Calculated properties

## SnPtSe$_{4}$, sheet
PBE results
calculated E$_{g}$ (direct): 1.278 eV